First-principles data

Task: estimate the r²SCAN ΔSCF on r²SCAN+rVV10 geometries result for a Cl atom (bonded to Mo) of intact adsorbed MoCl5 on TiSi2(001) (Strukturbericht C54, clean surface) (adsorbed at an areal density of 0.64/nm²) (remark: not checked against measurements; the thin slab distorts; the surface is metastable, as it has a lower form; at best metastable, as a reacted form is lower).
Answer: Cl 2p3/2 BE shift, initial-state part (adsorbate-free surface WF added, reference: Cl bonded to H in gas-phase HCl) -2.92 eV